Simulation summary

1. Rb2TeBr4 (#139), on the lattice of Rb2SeBr4: PET-OMat-S (machine-learned potential) (remark: without LO-TO splitting) highest zone-center phonon frequency 157 cm-1
2. Ti6GaN (R-3): PBEsol lowest optical phonon at the zone centre (negative if imaginary) 102.3 cm⁻¹, resistivity from phonons at 300 K (in the basal plane) 114.5 μΩ cm, resistivity from phonons at 300 K (along c) 74.50 μΩ cm, electron-phonon coupling constant λ 0.512, electrons' mean free path at 300 K 1.734 nm
3. SiGe3S6Se2 (#1): r2SCAN+D3(BJ) formation energy -0.48 eV/atom
4. AlGa3N3P (#156): r2SCAN+SOC formation energy -0.62 eV/atom